With optB86b-vdW on r2SCAN geometries, we obtain for Sb diffusion by exchange with a vacancy in CuAl2 (copper dialuminide) (I4/mcm, No. 140) (Al-site substitutional–vacancy pair, vacancy also on the Al site) (remark: not checked against measurements) a solute–vacancy binding enthalpy at 0 K (positive when the pair is bound) of 0.26 eV. With HSE06, we obtain for a W_i center in zinc-blende Si0.5Ge0.5 (F-43m, No. 216) (an ordered alloy, charge +1, spin 1/2, about C3v symmetry, nucleus: Si with 4 Ge at 2.39 to 2.40 Å, 4.62 Å from the atom with the most spin, mean of 3 alike) (remark: sensitive to the k-mesh; the isotropic part lacks core polarization) a ²⁹Si A-tensor principal component of least magnitude of -5.52 MHz, a ²⁹Si hyperfine parameter A2 (principal values ordered by magnitude) of -5.53 MHz and a largest-magnitude principal component of A(²⁹Si) of -6.57 MHz. With transition-state theory on r2SCAN+rVV10, we obtain for the reaction Si-O + HBr → Si-Br + H-O of one molecule with one Si-O bond in organosilicate glass (SiCOH) with one methyl group to three Si (modelled as Si30C10O55H30) (at one 1.63 Å bond picked for a low product, with the attacked Si bonded to 3 O and 1 C, and the leaving O to 2 Si at an angle of 151° to the bond) (remark: not checked against measurements; the glass is a bond-switching model; may be several orders of magnitude too high; rough, as the saddle's unstable mode wasn't resolved; no tunnelling or back reaction) a base-10 logarithm of the unimolecular rate constant in s⁻¹ for reaction of the pre-reactive complex at 25 °C of -4.7 and a base-10 logarithm of the per-bond reaction rate in s⁻¹ under equilibrium with the gas phase (p = 1 bar, T = 25 °C) of -13.8. Calculations on an O atom (bonded to 1 Ga and 2 Zn; 3.42 Å from the defect) at interstitial H (charge -1; as H on metal; nearest metals Zn at 1.6 Å, Zn at 1.7 Å, Ga at 3.2 Å, Ga at 3.2 Å and Ga at 3.5 Å) in amorphous Ga-Zn mixed oxide with a molar Ga-to-Zn ratio of 1:1 with r²SCAN (remark: such values missed their lab check; a learned potential made the glass; usually not the lowest form at this charge; includes a lasting rearrangement of the glass) yield a ¹⁷O C_Q of 5.85 MHz and an asymmetry parameter η of the electric field gradient tensor of 0.16. Calculations on a Ga atom (bonded to 4 O at 1.82 to 1.90 Å; 3.8 Å from the defect's centre; 2.8 Å into the amorphous InGaZnO4 from the interface) at interstitial O (charge 0; 6.2 Å into the amorphous InGaZnO4 from the interface) in a stack of amorphous SiO2 on amorphous InGaZnO4 with r2SCAN ΔSCF on HSE06 geometries (remark: atoms' shifts narrowly missed their lab check; one small model of the interface; includes a wider rearrangement of the stack; atoms move off their sites) yield a defect-induced shift in the Ga 2p binding energy of the same atom of -0.01 eV. Calculations on interstitial H in amorphous In-Ga-Zn-O with an In:Ga:Zn atomic ratio of 3:2:1 (number of atoms: 174, sample index: 2) with HISS + transition-state theory with r2SCAN prefactors (remark: a learned potential made the glass; the activation energy is too high, to judge by measurements) yield a base-10 logarithm of the defect diffusivity in cm²/s at 100 °C in the +1 charge state of -16.3 and a base-10 logarithm of the defect diffusivity in cm²/s at 200 °C in the +1 charge state of -13.2. With r2SCAN+rVV10, we obtain for the band of the symmetric C-H stretch of CH3 bonded to N (6 modes per cell) at the reacting site after the step O-H* + Mo(NMe2)4 → O-Mo(NMe2)3* + HNMe2 on low-cristobalite SiO2(101) (single-silanol coverage: 4.9 nm⁻²) (cell covering 1.6 square nanometres) (remark: the product may have lower forms) a mean bond distance of the stretching bonds of 1.099 Å and an axial component of the bond's Cartesian interatomic force constant of 28.2 eV/Å². Calculations on the gas-phase abstraction Al(CH3CH(CH3)O)(CH3)2 + F → Al(CH3CH(CH3)O)(CH2)(CH3) + HF with transition-state theory with Eckart tunneling on PBE0-D3(BJ)//ωB97X-D3(BJ) (remark: in ωB97M-V at 300 °C it's limited by collisions, so only an upper bound; overstated, as the saddle lies below the reactants; the pair may be trapped as a complex) yield a log10 of the high-pressure-limit rate constant (cm³ molecule⁻¹ s⁻¹) at 100 °C of -9.3, a log10 of the high-pressure-limit rate constant (cm³ molecule⁻¹ s⁻¹) at 200 °C of -9.2, a log10 of the high-pressure-limit rate constant (cm³ molecule⁻¹ s⁻¹) at 300 °C of -9.2 and a log10 of the high-pressure-limit rate constant (cm³ molecule⁻¹ s⁻¹) at 400 °C of -9.1. With HSE06 on r2SCAN geometries, we obtain for a Ga atom (bonded to 5 O; 3.59 Å from the defect) at an O vacancy holding one H (charge -1; as H on metal; the missing O was bonded to 2 Ga and 1 Zn; nearest metals Ga at 1.6 Å, Zn at 1.8 Å, Ga at 3.1 Å, Zn at 3.4 Å and Ga at 3.5 Å) in amorphous Ga-Zn mixed oxide with a molar Ga-to-Zn ratio of 2:1 (remark: such values missed their lab check; a learned potential made the glass; metals trap two of the electrons) a ⁷¹Ga NMR quadrupolar coupling parameter C_Q of 13.0 MHz. With r2SCAN+rVV10, we obtain for rock salt Al0.75Sc0.25N with Zn on 2.08% of the cation sites and Zr on 2.08% of the cation sites (stress-free, one quasi-random Al34Sc12ZrZnN48 cell) an effective CN of Al of 5.9, an average bond distance of Al to its bonded neighbors of 2.062 Å, an effective CN of Sc of 5.9, an average bond distance of Sc to its bonded neighbors of 2.157 Å, an effective CN of Zn of 5.7 and an average bond distance of Zn to its bonded neighbors of 2.153 Å. With r²SCAN, we obtain for interstitial H next to interstitial H in α-quartz GeO2 (P3121) (charge 0, C2 symmetry, local vibrational mode: the 4th highest of 5, mainly a rattling of the whole H2 molecule, in a phonon gap) (remark: may lie within the host's longitudinal optical band) a mode kinetic energy fraction on the second of the defect's two H atoms of 0.45, a fraction of the mode's kinetic energy on one of the two H atoms of the defect of 0.44, a kinetic energy fraction of the mode localized on an O atom near the defect of 0.02 and an angle between the c axis and the displacement of the other of the two H atoms in the defect of 87 deg. Calculations on a Mo_Si center in beta-silicon carbide (net spin moment: 0 μB for charge +2, 1 μB for charge +1) with DD-r2SCAN (remark: such barriers missed their lab check, and real ones can be far lower) yield a Marcus electron-capture barrier, q = +2 of 1.78 eV, a classical hole-capture energy barrier from the crossing of the configuration-coordinate curves, initial charge +1 of 0.12 eV and a nonradiative hole capture barrier in the Marcus approximation, charge state +1 before capture of 0.11 eV. Calculations on silicon (100) surface, initially bare with p(2×2) buckled dimers, with 8.5 × 10¹⁴ I atoms/cm² adsorbed (simulation cell with a 1.18 nm² cross-section parallel to the surface) with RPBE//r2SCAN+rVV10 (remark: a rebuilt layer, which a real surface needn't reach; r2SCAN+rVV10 missed its lab check on level shifts) yield a ΔE_vac vs. the unmodified surface (referenced to the potential deep in the slab) of 0.39 eV. Calculations on InAs:Sn (F-43m, N_Sn = 2.8×10²⁰ cm⁻³, 1.56% of As sites) (ordered neutral dopants, r2SCAN+rVV10 lattice parameters of the pristine host, spin-orbit coupling neglected) with LAK on r2SCAN geometries (remark: not checked against measurements; its carriers are neither clearly free nor bound) yield a shift of the conduction band minimum on doping, referenced to the host atomic cores of 0.045 eV, a retained spectral weight at the conduction band minimum (CBM) of 98 %, a projection of the CBM state onto Sn of 0.5 % and a CB edge exchange splitting (minority spin minus majority spin) of 0.002 eV. With rev-vdW-DF2, we obtain for a van der Waals homobilayer of MgI2 (twist angle θ = 0°, AbC BcA stacking) (stacking order: bottom → top, anions: uppercase) (remark: not checked against measurements) an interlayer shear mode frequency in the rigid-layer approximation of 12.3 cm^-1 and a LB mode frequency (rigid-layer approximation) of 25.9 cm^-1. With ωB97M-V//ωB97X-D3(BJ), we obtain for the reactant complex of the gas-phase oxidative addition NbCp(CO)3 + CH3CH2I → Nb(C2H5)CpI(CO)3 (calculated as a singlet) (remark: not checked against measurements) a 298 K enthalpy referenced to the isolated reactants of -96.7 kJ/mol. Calculations on a W_Ga center in monoclinic gallia (Ga(oct) site, q = +2, 1 unpaired electron, phonon scattering by free carriers omitted, 1×10^20 cm^-3 defects) with r2SCAN + T-matrix and Boltzmann transport (remark: this method missed its lab check on dopants that give free carriers; the defect's scattering is probably a little low; leaves out scattering by the defect's spin or reorientation; the longest shear waves are probably too slow) yield an average inverse relaxation time for phonon-defect scattering at 1 THz (force-constant change ΔK only) of 0.24 ns⁻¹. Calculations on diffusion of the interstitial H in bulk NiAl with RPBE+D4 (remark: the same calculation in r2SCAN missed its lab check) yield a migration energy barrier of 0.54 eV. Calculations on an ordered monolayer of the carboxylic acid C7HF5O2 (R-COOH → RCOO* + H*, R = pentafluorophenyl, H* on a surface anion) on bare (001) surface of the monoclinic polymorph of HfO2 (3.79 molecules per square nanometre, with 2 in the computational cell) with rev-vdW-DF2 (remark: this kind of calculation missed its lab check; includes a rearrangement of the surface) yield a SAM thickness (uncoated surface's top atom to molecules' top atom, H atoms excluded) of 6.1 Å. With r²SCAN, we obtain for zinc migration along a Σ5 [001](310) symmetric tilt grain boundary of bcc-Mo (remark: this method missed its lab check) an energy difference between substitutional Zn and the most stable state of Zn there of 0.00 eV and an excess energy of interstitial or interstitialcy Zn over the most favorable Zn state there of 1.14 eV. With optB88-vdW//rev-vdW-DF2, we obtain for AlCl2* → AlCl* + Cl* over the clean Al-terminated D023-ZrAl3(110) surface (remark: this method puts whole depositions too far uphill) an energy change of the surface reaction, each species adsorbed on its own of 0.12 eV. Calculations on interstitial H near the interface of monoclinic ZrO2(001) on amorphous SiO2 (0.7 Å into the amorphous SiO2 from interface 1, bonded to 1 O at charge +1, bonded to 1 Si at charge -1) with HSE06 (remark: one site in one model; this method missed its lab check) yield a 1H isotropic hyperfine interaction at the main spin-bearing atom, charge state 0 of 1403.8 MHz. Calculations on the reaction CCHC* → CHC* + C* on Rh(211) precovered with 19.7 O per nm² (1.07 nm² cell) with rev-vdW-DF2 (remark: the surface itself rearranges; may include a further rebuilding of the surface) yield a d(C–C) at the saddle point for the bond being cleaved of 2.37 Å, a rigid-slab imaginary frequency at the first-order saddle point, given as a positive number of 189 cm^-1, a net adsorbate charge at the transition state from Bader analysis of -0.31 e and a zero-point energy correction to the forward activation energy of -0.11 eV. Calculations on an O vacancy near the interface between amorphous Al2O3 and monolayer WSe2, Al2O3 on top (within amorphous Al2O3 at 5.8 Å from interface 1, bonded neighbors of site: 4 Al, EF − EV(monolayer WSe2) = 0, vs. molecular O2) with HSE06+D3(BJ) (remark: one site in one model; an unsure charge correction; a lower structure may be missing; not checked against measurements) yield an E_f (q = +2) of 2.64 eV. Calculations on an In atom (bonded to 5 O; to 6 O without the defect; 2.50 Å from the defect) at interstitial H (charge -1; as a hydroxyl; nearest metals In at 2.5 Å, In at 2.5 Å, In at 2.6 Å, In at 2.9 Å and In at 2.9 Å) in amorphous In-Zn mixed oxide with a molar In-to-Zn ratio of 5:1 with r²SCAN (remark: such values missed their lab check, which had only other elements; a learned potential made the glass; the structure isn't a minimum in HSE06; it may ionize in a larger cell; metals trap two of the electrons, and in HSE06 such forms are almost never as stable as charge +1; includes a lasting rearrangement of the glass) yield a ¹¹⁵In quadrupolar coupling constant C_Q of -214 MHz and an asymmetry parameter η of the electric field gradient tensor of 0.40. Calculations on the ligand transfer F* + CCl4 → Cl* + CFCl3, which hands Cl to a top Hf atom (originally bonded to 6 F) on HfF4(100) slab (simulation cell with a 1.52 nm² cross-section parallel to the surface) with r2SCAN+rVV10 (remark: not checked against measurements) yield an E(most strongly bound state found) − E(separated reactants) of -0.61 eV and an energy of the separated products relative to the most strongly bound state found of 0.59 eV. With optB88-vdW on rev-vdW-DF2 geometries, we obtain for an ordered monolayer of the carboxylic acid C12H24O2 (R-COOH → RCOO* + ½ H2, R = undecyl) on clean Ir(111) (remark: this kind of calculation missed its lab check) an optimal packing density among 3.93, 4.49 and 5.24 (lowest energy per molecule) of 4.49 molecules/nm². With transition-state theory on PBEsol, we obtain for a single Cu adatom on Ta(110) with Cr in a quarter of its top layer (remark: not checked against measurements; the search for paths was incomplete; a saddle lies slightly off the traced path; the added element's arrangement is assumed; the prefactor is assumed, and may be tenfold off) a Γex per path for adatom exchange with a surface atom at 25 °C of 1.7e-07 s⁻¹, a Γex per path for adatom exchange with a surface atom at 100 °C of 0.0012 s⁻¹, a Γex per path for adatom exchange with a surface atom at 250 °C of 27 s⁻¹ and a Γex per path for adatom exchange with a surface atom at 400 °C of 7100 s⁻¹. With r²SCAN, we obtain for an O atom (bonded to 1 In and 3 Zn at 1.94 to 2.24 Å) in amorphous In-Zn mixed oxide with a molar In-to-Zn ratio of 2:1 (quenched, defect-free, sample ID 4) (remark: such values missed their lab check; a learned potential made the glass; the sign means little, as η is near 1) a ¹⁷O C_Q of -2.31 MHz and an asymmetry parameter η of the electric field gradient tensor of 0.96. Calculations on AlHCl* → AlCl* + H* on Al/Ru-terminated RuAl(110) with harmonic transition-state theory on r2SCAN+rVV10//rev-vdW-DF2 (remark: the same calculation in rev-vdW-DF2 missed its lab check on barriers; the slab's lower magnetic state isn't used) yield a log10 of the rate constant of the forward reaction in s⁻¹ at 200 °C of 12.3, a log10 of the rate constant of the forward reaction in s⁻¹ at 300 °C of 12.5 and a log10 of the rate constant of the forward reaction in s⁻¹ at 400 °C of 12.6. With r2SCAN + T-matrix and Boltzmann transport, we obtain for a Se_C center in diamond (carbon) (charge state +1, 1 unpaired electron, free-carrier scattering neglected, defect concentration 1 × 10²⁰ cm⁻³, T = 300 K, RTA) (remark: this method missed its lab check on dopants that give free carriers; leaves out scattering by the defect's spin or reorientation) a frequency below which phonons contribute 50% of κL of 9.4 THz and a phonon mean free path Λ corresponding to a normalized cumulative thermal conductivity of 50% of 100 nm. With r2SCAN-D4//ωB97X-D3(BJ), we obtain for the reactant complex of the gas-phase ligand exchange Pt(CH3)2(cod) + Al(CH3)2Cl → Pt(CH3)(cod)Cl + Al(CH3)3 (singlet; cod: 1,5-cyclooctadiene) (remark: not checked against measurements) a 298 K enthalpy referenced to the isolated reactants of -59.5 kJ/mol.